First-principles data

BaO5V2 (Pmmn, #59)
functional: r2SCAN+U
principal component of the electric field gradient at the barium site: 8.74 ×10²¹ V/m²
quadrupole asymmetry parameter for barium: 0.75
modulus of the barium nuclear quadrupole coupling e²Qq/h: 49.9 MHz
max. NQR freq. (Ba): 27.2 MHz
principal component of the electric field gradient at the vanadium site: 8.56 ×10²¹ V/m²
quadrupole asymmetry parameter for vanadium: 0.69

Ba3InP3 (Cmce)
functional: r2SCAN+rVV10
atomic volume: 32 Å³/atom

Ba3CuPt8 (R3m, #160)
functional: DFT-r2SCAN
ρλ product along the least favorable axis: 17.6 ×10⁻¹⁶ Ω m²

As2F12Ni (P-1, #2)
functional: r2SCAN+U+rVV10
E_f: -2.3 eV atom⁻¹